Computed values

Q: What does RPBE on r²SCAN geometries give for La in solid solution in Ti [P63/mmc, hexagonal] (remark: the same calculation in r2SCAN missed its lab check on differences between solutes)?
A: The equilibrium activation energy for diffusion by the vacancy mechanism, relative to its most stable site is 2.23 eV.